Calculated properties

[r2SCAN+U] RbKMnV2O7 (P42/mnm): bulk modulus B = 37 GPa
[r2SCAN+U] BaV₆O₁₆ (Cm): bulk modulus B = 29 GPa
[r2SCAN+U] SrNi₂O₄ (P2₁/m): bulk modulus B = 136 GPa
[r²SCAN] WReFe₂Pt₄ (P4/mmm): bulk modulus B = 272 GPa
[r2SCAN+rVV10] NaSrSb (Pnma): bulk modulus B = 31 GPa
[r²SCAN] Tc2ZnSi3 (C2): bulk modulus B = 220 GPa
[r²SCAN] defect chalcopyrite zinc aluminum selenide: bulk modulus B = 45 GPa; vs experimental value: bulk modulus = 43.7 GPa (defect chalcopyrite, second-order Birch-Murnaghan fit, high-pressure X-ray diffraction)
[r²SCAN] BeNi₄Al₆SiO₁₆ (I4̄2d): bulk modulus B = 222 GPa